| formula | functional | remark | interlayer sliding stiffness [GPa/nm] |
|---|---|---|---|
| bilayer TaFe2Te2 | r2SCAN+rVV10 | this method missed its lab check | 14.1 |